First-principles data

one H2O inserted into the amorphous In2O3 network as either an intact molecule or a pair of hydroxyls (at a site beside a void where it rests at charge 0 as two hydroxyls, with O bonded to In at 2.19 Å, In at 2.20 Å, In at 2.62 Å, and O bonded to In at 2.21 Å, In at 2.23 Å) was studied in HSE06 hybrid DFT (remark: a learned potential made the glass; not checked against measurements, and a related check on crystals missed; one site in one model), where its energy of two hydroxyls relative to the intact molecule equals -0.35 eV.
one added water molecule (whole or as two hydroxyls) in amorphous In-Zn oxide (In:Zn = 1:5) (at a site beside a void where it rests at charge 0 as two hydroxyls, with O bonded to Zn at 1.98 Å, Zn at 2.01 Å, In at 2.25 Å, and O bonded to Zn at 1.98 Å, In at 2.24 Å) was studied in r2SCAN meta-GGA (remark: a learned potential made the glass; not checked against measurements, and a related check on crystals missed; one site in one model), where its energy of two hydroxyls relative to the intact molecule equals -0.85 eV.